Compound, Symmetry, System, Functional, Theoretical widest gap near the Fermi level [eV], Theoretical gap between filled and empty levels [eV], expt.
orthorhombic CdS, "Pmmn, orthorhombic", "selenium atom occupying a sulfur lattice site (Se_S) (site 1 of 2), 1 out of 12", r2SCAN, 1.557, 1.557, "undoped CdS (greenockite, P63mc): band gap = 2.4 eV"